Relaxed structures from a DFT study of the reaction AlCl3* → AlCl2* + Cl* on Al/Sc-terminated Al3Sc(111) precovered with 3.0 (Cp) per nm²

They can include metastable forms and reference structures, such as a clean host or a free molecule. Learned potentials proposed many of the starting structures, and made any amorphous part.

A slab (Al84C30H30Sc28), relaxed in rev-vdW-DF2 with the first 56 atoms held:
172
Lattice="15.3199 0 0 -7.66 13.2674 0 0 0 25" pbc="T T F"
Sc 0 0 6
Al 7.66 0 6
Al 2.736 0.948 6
Al 10.396 0.948 6
Sc 5.471 1.895 6
Al 13.131 1.895 6
Al 0.547 2.843 6
Al 8.207 2.843 6
Al 3.283 3.791 6
Sc 10.943 3.791 6
Al -1.641 4.738 6
Al 6.019 4.738 6
Sc 1.094 5.686 6
Al 8.754 5.686 6
Al -3.83 6.634 6
Al 3.83 6.634 6
Al -1.094 7.581 6
Sc 6.566 7.581 6
Al 1.641 8.529 6
Al 9.301 8.529 6
Sc -3.283 9.477 6
Al 4.377 9.477 6
Al -0.547 10.424 6
Al 7.113 10.424 6
Al -5.471 11.372 6
Sc 2.189 11.372 6
Al -2.736 12.32 6
Al 4.924 12.32 6
Al 6.019 0.316 8.364
Al 13.678 0.316 8.364
Al 1.094 1.264 8.364
Sc 8.754 1.264 8.364
Al 3.83 2.211 8.364
Al 11.49 2.211 8.364
Sc -1.094 3.159 8.364
Al 6.566 3.159 8.364
Al 1.641 4.107 8.364
Al 9.301 4.107 8.364
Sc 4.377 5.054 8.364
Al 12.037 5.054 8.364
Al -0.547 6.002 8.364
Al 7.113 6.002 8.364
Al 2.189 6.95 8.364
Sc 9.848 6.95 8.364
Al -2.736 7.897 8.364
Al 4.924 7.897 8.364
Sc 0 8.845 8.364
Al 7.66 8.845 8.364
Al -4.924 9.793 8.364
Al 2.736 9.793 8.364
Al -2.189 10.74 8.364
Sc 5.471 10.74 8.364
Al 0.547 11.688 8.364
Al 8.207 11.688 8.364
Sc -4.377 12.636 8.364
Al 3.283 12.636 8.364
Sc 12.029 0.642 10.688
Sc 2.208 2.55 10.692
Sc 7.662 4.417 10.701
Al 2.776 5.38 10.741
Sc -2.178 6.296 10.721
Sc 3.293 8.236 10.736
Sc 8.759 10.096 10.69
Sc -1.113 12.006 10.72
Al 4.357 0.65 10.837
Al -0.508 1.554 10.791
Al 7.091 1.587 10.796
Al 9.87 2.537 10.795
Al 4.931 3.474 10.813
Al 12.6 3.452 10.85
Al -0.014 4.368 10.759
Al 10.403 5.353 10.805
Al 5.481 6.357 10.785
Al 0.533 7.307 10.753
Al 8.184 7.257 10.796
Al -4.357 8.22 10.799
Al -1.67 9.154 10.794
Al 6.039 9.182 10.835
Al 1.102 10.116 10.825
Al -3.851 11.059 10.848
Al 3.827 11.095 10.822
Al 6.577 12.042 10.826
Al 1.639 12.93 10.79
Al -6.034 12.969 10.804
Al 10.337 0.916 13.026
Al 8.268 2.799 13.047
Al 5.97 4.829 13.027
Sc 1.096 5.676 13.039
Al 11.43 6.623 13.049
Al 9.302 8.456 13.009
Al -0.585 10.336 13.036
Al 7.669 0.074 13.056
Al 2.636 0.912 13.132
Al 13.312 1.786 13.089
Al 3.25 3.88 13.098
Al -1.525 4.691 13.134
Al 8.786 5.712 13.108
Al 3.785 6.59 13.146
Al 1.584 8.459 13.144
Al 4.417 9.608 13.058
Al 7.131 10.59 13.117
Al -5.557 11.488 13.118
Al -2.823 12.373 13.108
Al -1.037 7.559 13.166
Al 5.012 12.354 13.202
Al 0.569 2.815 13.269
Sc 5.465 1.968 13.591
Sc 11.009 3.756 13.579
Sc 6.535 7.644 13.605
Sc -3.321 9.47 13.602
Sc 2.122 11.351 13.627
Sc 0.037 0.01 14.363
H 11.532 1.346 15.66
C 11.371 2.421 15.685
C 6.421 2.959 15.732
H -1.855 3.219 15.677
C 5.059 3.359 15.69
C 12.394 3.407 15.681
H 7.283 3.621 15.741
H 4.683 4.379 15.679
C 5.665 8.717 15.733
C -4.658 9.444 15.736
H 9.579 9.445 15.743
H 0.342 9.563 15.733
C 1.071 10.369 15.738
C 4.256 2.194 15.797
C 11.778 4.677 15.822
H -4.187 7.269 15.847
C 5.343 7.339 15.836
C -3.83 8.292 15.793
C 7.079 8.844 15.758
H 4.971 9.55 15.752
H 7.613 9.788 15.78
C -3.822 10.589 15.81
C 0.795 11.761 15.754
H -0.193 12.213 15.75
C 5.123 1.074 15.931
C 6.458 1.549 15.891
H 3.171 2.193 15.853
C 10.125 3.083 15.853
C 10.375 4.476 15.934
H -3.003 5.614 15.927
C 6.563 6.614 15.924
H 4.343 6.92 15.935
C 7.633 7.544 15.884
C -2.483 8.722 15.89
C -2.479 10.144 15.896
C 2.474 10.2 15.861
H -4.167 11.618 15.865
C 2.027 12.452 15.906
H 9.797 0.257 16.031
H 7.357 0.959 16.036
H 9.161 2.597 15.973
H 8.687 7.309 16.003
H -1.615 8.078 16.018
H 2.971 9.239 15.96
H -1.612 10.776 16.047
C 3.065 11.49 15.971
H 4.822 0.045 16.109
H 9.628 5.244 16.119
H 6.658 5.549 16.097
H 4.117 11.707 16.133
C 1.292 0.243 16.509
H 2.36 0.436 16.52
C 0.26 1.217 16.527
H 0.399 2.297 16.534
C -6.97 12.23 16.545
C 14.338 0.532 16.573
H 13.359 0.994 16.645
H -6.437 11.287 16.604
C 6.944 12.406 16.58
H 6.208 11.61 16.65
